Simulation summary

| formula | system | method | remark | principal component of A(⁶⁷Zn) with the smallest absolute value [MHz] | ⁶⁷Zn HFC tensor eigenvalue of intermediate magnitude [MHz] | zinc-67 hyperfine interaction along the principal axis of strongest coupling [MHz] |
|---|---|---|---|---|---|---|
| B4 ZnO | vacancy–Si complex (V(Zn)–Si(Zn)), charge +1, spin 1/2, about C1 symmetry, nucleus: Zn with 4 O at 1.93 to 2.01 Å, 2.01 Å from the atom with the most spin | HSE | the isotropic part lacks core polarization | -13.1 | -19.1 | -20.1 |